the ALD surface step NH3* + O* → NH2* + OH* on Ir(111) with 9.7 nm⁻² of preadsorbed O (slab area 1.03 × 10⁻¹⁴ cm² per cell) was studied in optB88-vdW//rev-vdW-DF2 (remark: the same calculation in rev-vdW-DF2 missed its lab check on clean surfaces' barriers; the layer rearranges into a higher form than its reference, and a lower one may exist; the search may have missed a lower arrangement of the layer), where its barrier height from the separately adsorbed reactants equals 0.70 eV, its Ea of the reverse step, with the products adsorbed apart as the reference equals 0.07 eV and its difference in gas-referenced transition-state energy between the covered and clean surfaces (covered − clean) equals 0.99 eV.